The reaction Al(CH3)3(g) + H* → Al(CH3)2* + CH4(g) (exchange with a surface group; the molecule's C atom bonds to the surface group's H atom, and the rest of the molecule stays on the surface) at a surface N atom on H-terminated AlN(0001̄) (θ_H = 0.75 ML, cell area 1.00 nm²) was studied in ωB97M-V//r2SCAN+rVV10 (remark: not checked against measurements), where its ΔE_ads before reaction (negative if bound) equals -2.30 eV, its energy of the separated products relative to the separated reactants equals -1.70 eV, its pre-desorption reaction energy, from separated reactants to adsorbed products equals -1.90 eV and its energy cost of desorbing the gaseous product from the surface equals 0.21 eV. Within r2SCAN+rVV10, an adatom of Ru on free-standing monolayer h-BN (remark: not checked against measurements) is found to have a binding energy of the free neutral atom to the sheet (positive if bound) of 0.89 eV. A Zn atom (bonded to 4 O; 2.44 Å from the defect) at interstitial H (charge -1; as a hydroxyl; nearest metals Zn at 2.4 Å, Zn at 2.4 Å, In at 2.5 Å, Ga at 2.6 Å and In at 2.6 Å) in amorphous InGaZnO₄ quenched at 270 K/ps was studied in HSE06 on r2SCAN geometries (remark: such values missed their lab check; a learned potential made the glass; metals trap two of the electrons, and in HSE06 such forms are almost never as stable as charge +1), where its nuclear quadrupole coupling constant C_Q of ⁶⁷Zn equals -21.0 MHz. Within DFT (r2SCAN), a Zn atom (neighbours O at 1.92, 1.93 and 2.19 Å; H at 1.63 and 1.68 Å; nearest metal Zn at 2.80 Å; 1.63 Å from the defect) at an O vacancy holding two H (charge +1; as two H on metals; the missing O was bonded to 1 In, 1 Ga and 1 Zn; nearest metals Zn at 1.7 Å, Ga at 2.0 Å, In at 2.3 Å, Ga at 2.8 Å and Zn at 3.6 Å) in amorphous In-Ga-Zn oxide (In:Ga:Zn = 2:1:1) (remark: a learned potential made the glass; the structure isn't a minimum in HSE06; this form is never the stable one in HSE06) is found to have an atomic s spin population ρ_s in the PAW sphere of -0.008 electrons, a p spin population ρ_p inside the atom's PAW sphere of 0.006 electrons and a local d spin magnetization in the PAW sphere of 0.083 electrons. The reaction Si-O + NH3 → Si-NH2 + H-O of one molecule with one Si-O bond in B/P co-doped amorphous silica (3 B and 2 P per 14 Si, Si₂₈B₆P₄O₇₅ supercell) (at one 1.66 Å bond picked for a low transition state, with the attacked Si bonded to 4 O, and the leaving O to 1 P and 1 Si at an angle of 123° to the bond, at the transition state) was studied in r2SCAN+rVV10 (remark: the glass is a bond-switching model; other bonds change too), where its imaginary-mode wavenumber with the rest of the host held rigid equals 526 cm-1, its internuclear distance r between the attacked silicon and the leaving oxygen equals 3.24 Å, its Si···N separation of the attacked centre and the guest molecule's N equals 1.69 Å, its N(molecule)–H(transferred) distance equals 2.16 Å and its distance between the leaving-group oxygen and the transferring hydrogen equals 0.98 Å. Re on Hf's site in monoclinic HfO2 [P21/c] (net spin 2 μB at charge +1 and 3 μB at charge 0) was studied in HISS + one-dimensional multiphonon theory with HSE06 coupling (remark: a lower electronic state was found; other routes probably dominate; depends on where the coupling is taken; such values missed their lab check badly, and real capture can be far faster), where its electron trapping cross-section at 300 K, direct multiphonon mechanism, trap charge +1 before capture equals 5.1e-18 cm². Within r2SCAN molecular dynamics, one impact of a neutral 25 eV He atom on clean W(100) (θ = 0° from the surface normal, impact parameters b_1 = 1.41 Å and b_2 = 1.74 Å (both top-layer W), T_slab = 0 K, depth = 0 at the topmost host atom, negative above) (remark: one trajectory, not a mean) is found to have a kinetic energy carried by the projectile 0.4 fs into the trajectory of 24.95 eV, a kinetic energy carried by the projectile 2.3 fs into the trajectory of 24.82 eV, a kinetic energy carried by the projectile 4.1 fs into the trajectory of 24.46 eV, a kinetic energy carried by the projectile 6 fs into the trajectory of 23.55 eV, a kinetic energy carried by the projectile 8 fs into the trajectory of 20.98 eV and a kinetic energy carried by the projectile 10.1 fs into the trajectory of 18.11 eV. Within hybrid DFT (HSE06), an O vacancy near the interface of SiO₂ on a Si₀.₇₅Ge₀.₂₅(110) layer strained to the Si lattice (site in the amorphous SiO₂ film, 4.7 Å off interface 2, CN = 2 (Si)) (remark: one site in one model; shallow levels aren't counted) is found to have a stable charge from the valence band maximum to the conduction band minimum of Si₀.₇₅Ge₀.₂₅ of 0.00 e. Tricarbonyl(cycloheptatriene)molybdenum adsorbed on a full inhibitor layer of aniline (bound by aniline + OH* → C6H6N* + H2O; 4.5 per nm²), less one molecule per cell, on a-Al₂O₃ with a surface OH coverage of 7.2 per nm² (surface cell area 1.11 nm², p = 10 Pa) was studied in transition-state theory on r2SCAN+rVV10 (remark: not checked against measurements; one patch of a glass that a learned potential made; the slab has a lower form; with estimated vibrations), where its log10 of the equilibrium site occupancy (fraction of sites) by the intact molecule at 250 °C, neglecting reactions equals -8.0. Within DFT-PBEsol, Naᵢ migration in diamond-cubic germanium (path: the lowest for long-range travel, charge +1) is found to have a barrier height for migration of 0.89 eV. the H–Cr pair (neutral atoms, isolated) (lowest-energy state found, with respect to the isolated atoms) was studied in scalar-relativistic ωB97M-V (remark: not checked against measurements), where its interaction energy at a separation of 0.25 Å equals 387.3 eV, its interaction energy at a separation of 0.3 Å equals 260.6 eV, its interaction energy at a separation of 0.35 Å equals 179.2 eV, its interaction energy at a separation of 0.4 Å equals 125.8 eV, its interaction energy at a separation of 0.45 Å equals 90.06 eV and its interaction energy at a separation of 0.5 Å equals 65.72 eV. F–H bond scission in adsorbed HF on Mo(110) with a F precoverage of 7.1 × 10^14 cm⁻² (cell cross-section 1.12 nm^2) was studied in optB88-vdW//rev-vdW-DF2 (remark: not checked against measurements; the layer rearranges into a higher form than its reference, and a lower one may exist; an adsorbed state may be short-lived), where its reaction energy for separately adsorbed reactants and products equals -1.14 eV. Within DFT (r2SCAN), an O atom (bonded to 4 In; 3.66 Å from the defect) at interstitial H (charge -1; as a hydroxyl; nearest metals In at 2.6 Å, Ga at 2.6 Å, Ga at 2.8 Å, In at 2.8 Å and In at 3.1 Å) in amorphous InGaZnO_x (In/Ga/Zn molar ratio 10/1/1) (remark: not checked against measurements; a learned potential made the glass; it may ionize in a larger cell; metals trap two of the electrons, and in HSE06 such forms are almost never as stable as charge +1; includes a lasting rearrangement of the glass; without the cell's charged background, about 0.2 eV higher per unit of positive charge; with the core hole its sign may differ) is found to have an initial-state contribution to the O 1s binding energy shift from the average over O atoms in the defect-free film of 0.64 eV and an initial-state O 1s core-level shift (CLS) from the same atom's binding energy in the pristine structure of -0.58 eV. Within transition-state theory on ωB97M-V//r2SCAN+rVV10, the reaction Mo(CO)6 → Mo(CO)5* + CO at a full inhibitor layer of butyl(dimethylamino)dimethylsilane (bound by SiMe2(nBu)(NMe2) + H* → SiC6H15* + C2H7N; 2.1 per nm²) on a-SiO₂ with a surface OH coverage of 4.1 per nm² (surface cell area 1.45 nm², p = 10 Pa) (remark: not checked against measurements; one patch of a glass that a learned potential made; the slab has a lower form; with estimated vibrations) is found to have a base-10 logarithm of the per-site net rate in s⁻¹ at 150 °C, assuming no competing reactions of -13.1, a base-10 logarithm of the per-site net rate in s⁻¹ at 250 °C, assuming no competing reactions of -10.7 and a base-10 logarithm of the per-site net rate in s⁻¹ at 350 °C, assuming no competing reactions of -9.0. The reaction SiHCl(g) + H* → SiH2Cl* (insertion in a surface bond) at a surface Si atom on hydrogen-terminated 4H-SiC(112̄0) surface (periodic surface cell, 1.07 nm²) was studied in HSE06-D3(BJ)//r2SCAN+rVV10 (remark: not checked against measurements), where its ΔE_ads before reaction (negative if bound) equals -0.97 eV and its energy of the product relative to the separated reactants equals -2.29 eV. Within DFT (r2SCAN), an ordered alloy with As substituting for 1 of 8 Si atoms in silicon [#227] (charge-neutral Si₇As cell with P4̄3m symmetry, under [111] uniaxial tensile stress, remaining stresses zero) is found to have a true tensile stress at 1% strain of 1.19 GPa, a true tensile stress at 2.5% strain of 2.96 GPa, a true tensile stress at 5% strain of 6.03 GPa, a true tensile stress at 7.5% strain of 9.17 GPa, a true tensile stress at 10% strain of 11.5 GPa and a true tensile stress at 12.5% strain of 12.9 GPa. The close-packed A-step edge (square microfacet) on the (111) face of cobalt disilicide (CaF₂ structure, non-reconstructed, from vicinal (113) with monolayer steps separated by 5.4 Å terraces, complete Si–Co–Si sandwich on top, step-edge termination with the third lowest PBEsol energy midway between the Si-rich and Co-rich limits, fewest neighbors on Co (4), 1 fewer Si per edge repeat than bulk and terraces account for) was studied in r2SCAN+rVV10 on rescaled PBEsol geometries (remark: such dipoles came out smaller than the few measured ones), where its step-edge dipole p_step per unit cell along the step (positive if the work function drops) equals 0.689 D. Within LAK on r2SCAN geometries, an In atom (bonded to 6 O; 3.78 Å from the defect) at an O vacancy (charge +2; the missing O was bonded to 2 In and 1 Ga; nearest metals In at 2.1 Å, Ga at 2.5 Å, In at 2.6 Å, In at 3.2 Å and In at 3.3 Å) in amorphous indium-gallium oxide (1:1 In:Ga) (remark: such values missed their lab check, which had only other elements; a learned potential made the glass; includes a lasting rearrangement of the glass) is found to have a quadrupole coupling constant C_Q of ¹¹⁵In of 180 MHz. Ta on Si's site in beta-Si3N4 [P63/m] (charge 0, spin 1/2, about Cs symmetry, nucleus: Si with 4 N at 1.73 to 1.74 Å, 4.59 Å from the atom with the most spin) was studied in DD-PBE0 on HSE06 geometries (remark: the isotropic part lacks core polarization), where its ²⁹Si isotropic hf coupling (A_xx + A_yy + A_zz)/3 equals -19.3 MHz and its ²⁹Si anisotropic hyperfine parameter b (with A∥ = a + 2b) equals -1.32 MHz. Within CCSD(T)//ωB97X-D3(BJ), the gas-phase dissociation SiH2(OMe) → SiH2 + OCH3 (remark: not checked against measurements) is found to have an energy required to break the bond at T = 0 K of 3.72 eV. Within scalar-relativistic MP2, an isolated pair of neutral Ne and Co atoms (lowest electronic state found, relative to the separate atoms) (remark: not checked against measurements) is found to have an interaction energy at a separation of 0.15 Å of 9277.4 eV, an interaction energy at a separation of 0.2 Å of 5264.6 eV, an interaction energy at a separation of 0.25 Å of 3295.0 eV, an interaction energy at a separation of 0.3 Å of 2223.3 eV, an interaction energy at a separation of 0.35 Å of 1525.5 eV and an interaction energy at a separation of 0.4 Å of 1044.0 eV. Ca- and Nb-codoped o-ZrO₂ (Pca2₁), Ca at 3.12% and Nb at 6.25% of the cation sublattice (zero external stress, random alloy modelled by one Zr₂₉Nb₂CaO₆₄ SQS) was studied in DFT (LDA) (remark: not checked against measurements), where its a-axis lattice parameter equals 5.212 Å, its lattice constant b equals 5.011 Å and its lattice constant c equals 5.030 Å. Within ωB97X-D3(BJ), the gas-phase protolysis CoCp2 + CH3OH → Co(CH3O)Cp + CpH is found to have an entropy change of the reaction at 298 K and 1 bar of 53.2 J/(mol K) and a zero-point energy correction to the reaction enthalpy of -2.4 kJ mol⁻¹. the elementary step Al(CH₃CH(CH₂)CH₃)F* → CH₃CH(CH₂)CH₃* + AlF* over RhAl(110) (Al/Rh-terminated) was studied in rev-vdW-DF2 (remark: this method missed its lab check), where its intrinsic activation energy of the surface step, from the adsorbed reactant equals 0.52 eV. gaseous HfF3(OH) (name: trifluoro(hydroxo)hafnium) was studied in CCSD(T)//ωB97X-D3(BJ) (remark: not checked against measurements), where its vertical IE equals 13.05 eV, its ionization energy (adiabatic) equals 12.06 eV, its adiabatic electron affinity equals 0.07 eV and its anion vertical detachment energy equals 1.81 eV. Within DFT (r2SCAN), tetragonal Ir₂LaAs₂ [#129] (at the r2SCAN equilibrium geometry) is found to have a v_F (Fermi-surface average) of 4.71 ×10⁵ m/s. the third transition state in the aqueous cleavage of the Si-Si bond of Si(OH)3-SiH3 (a cluster model of silicon) by HF2⁻ with NH4⁺ (3 further explicit waters, etchant at 1 mol/L, its parts already together, associative path; at this point: Si-F forms and H transfer) was studied in ωB97M-V/SMD//B3LYP-D4, where its charge of the central Si in Knizia's intrinsic atomic orbital scheme equals 1.98 e, its charge of the departing Si atom in the intrinsic atomic orbital basis equals -0.29 e and its bond order (Wiberg) of the nascent Si–F bond equals 0.19. Within TASK on r2SCAN+rVV10 geometries, a ferroelectric Pca2_1 Hf₀.₅Zr₀.₅O₂(001) film sandwiched between Pt(111) electrodes under short-circuit conditions (monodomain ordered-alloy ferroelectric 8 cation layers thick, fcc Pt constrained to its in-plane lattice, abrupt interfaces, polarization with respect to Fm-3m fluorite) (remark: the same calculation in r2SCAN+rVV10 missed its lab check; the electrode is strained by up to 5.7%; an electrode reconstructed; includes any change in the interface's bonding) is found to have a ΔΦ_B for electrons (P away from electrode − P toward electrode) of -0.15 eV. Within RPBE on rescaled rev-vdW-DF2 geometries, C substituting for one Si atom in the outermost atomic layer of Si-terminated ZrSi₂(021) (axes c < a < b) (remark: the same calculation in rev-vdW-DF2 missed its lab check on pure metals) is found to have a substitution energy of C for Si (C referenced to gas-phase CH₄ minus 2 H₂, Si to solid Si) of 2.54 eV and a solute segregation energy (zero at the corresponding site 5.6 Å deep, negative where this site is more stable) of -0.79 eV. Within scalar-relativistic r2SCAN, an isolated pair of neutral Ne and Os atoms (lowest electronic state found, spin-unrestricted) is found to have a ⟨S²⟩ at 0.25 Å of 0.00, a ⟨S²⟩ at 0.3 Å of 2.01, a ⟨S²⟩ at 0.35 Å of 2.01, a ⟨S²⟩ at 0.4 Å of 2.01, a ⟨S²⟩ at 0.45 Å of 2.02 and a ⟨S²⟩ at 0.5 Å of 2.02. Within scalar-relativistic Hartree-Fock, the Ge–Hf pair (neutral atoms, isolated) (lowest-energy spin-unrestricted solution found) (remark: unlike r2SCAN's) is found to have an excess of α over β electrons at an interatomic distance of 1.4 Å of 2, an excess of α over β electrons at an interatomic distance of 1.5 Å of 2, an excess of α over β electrons at an interatomic distance of 1.6 Å of 2, an excess of α over β electrons at an interatomic distance of 1.8 Å of 2, an excess of α over β electrons at an interatomic distance of 2 Å of 2 and an excess of α over β electrons at an interatomic distance of 2.2 Å of 4. Within DFT (r2SCAN), V_O + H near the interface of a-Al₂O₃ on a-InGaZnO₄ (6.6 angstroms inside the InGaZnO₄ (amorphous) from interface 2) (remark: one site in one model; one charge is only metastable; the glass itself may hold the carrier; the passivant doesn't stay bonded at the defect; includes a wider rearrangement of the stack; the same calculation in HSE06 missed its lab check) is found to have a Fermi level above the amorphous InGaZnO₄ VBM at which charge states +3 and +1 have equal formation energy of 1.72 eV.